Computed values

FeNi3Si8 [Pm-3m], partner: SrTiO3(001) / r2SCAN+rVV10 / interfacial adhesion work with SrTiO3(001) computed using r2SCAN+rVV10: 2.07 J/m²